First-principles data

We ran TM on the GaZn₂Rh (010) surface (P2₁/m) (thickness t = 8.3 Å) and found that its E_vac − E_F is 4.64 eV.

When Cs₂SeO₃ (P3̄m1) is calculated with r²SCAN, the volume per atom is 25.2 Å3/atom.

When Ru₅TaTi₄ (P4/mmm) is calculated with GGA-PBEsol, the elastic constant C44 is 94.63 GPa, the VRH Poisson's ratio is 0.302, the isotropic aggregate V_P is 6.181 km/s, the transverse wave speed c_T in a polycrystalline solid is 3.292 km/s and the Θ_D (elastic) is 450.2 K.

When K replacing Ba (K_Ba) in La₂MgBaO₅ (Immm) (site fraction 1/5) is calculated with HSE (remark: doubtful: the run may have ended in a false, metastable or unconverged electronic or spin state), the substitution energy is 4.62 eV.

Experimentally, bulk InCuS2 (chalcopyrite, I-42d) has a band gap of 1.5 eV. We ran GGA-PBEsol on the InCuS₂ (010) surface (Pnma) (thickness t = 9.5 Å) and found that its calculated direct band gap is 0.519 eV.

We ran r²SCAN on Sn₂CdPb₃S₆ (P1̄) and found that its calculated largest E_g near the Fermi energy is 0.504 eV and its calculated highest occupied to lowest unoccupied eigenvalue gap is 0.504 eV.

When the SnAuYCa (110) surface (F4̄3m) (thickness t = 7.8 Å) is calculated with GGA-PBEsol (remark: doubtful), the average DOS within approximately ±0.2 eV of the Fermi level is 0.400 states/eV per atom.

We ran r²SCAN on vanadium replacing Mo in AlMo₂TiC₂ MAX phase (V doping level: 25%) and found that its average DOS within approximately ±0.4 eV of the Fermi level is 0.428 states/eV per atom.

We ran GGA-PBEsol on Sc replacing Zr (Sc_Zr) (next to 2 N and 2 Ru) in RuZr₄N₂ (Cmcm) (site fraction 1/16) (remark: doubtful: it relaxed to a cell whose proportions differ from the given one's by over 8%) and found that its average DOS within approximately ±0.4 eV of the Fermi level is 0.515 states/eV per atom.

When Na replacing Rh (Na_Rh) in RhTi₂ (I4/mmm) (site fraction 1/9) is calculated with r²SCAN, the substitution energy is 4.32 eV.

When CdHgTe2 (Cm) is calculated with GGA-PBEsol, the lattice parameter a is 7.965 Å, the b lattice parameter is 4.607 Å, the cell length c is 15.09 Å, the mass density is 6.818 g/cc, the average distance from each atom to its closest neighbor is 2.820 Å and the mean Cd–neighbor distance (4 nearest neighbors) is 2.819 Å.

When a neutral missing Nb atom (V_Nb) (next to 6 Mn, 6 Nb and 2 Ru) in RuMn₅Nb₆ (Immm) (24-atom cell, μ_i = μ_i(pure element)) is calculated with HSE (remark: doubtful: it includes the strain energy of another functional's geometry), the energy of formation is 4.17 eV.